Simulation summary

Compound & Space group & Theory & Bulk modulus [GPa] \\
\hline
Mg4GeHfO8 & P3m1 & SevenNet-0 (machine-learned potential) & 99 \\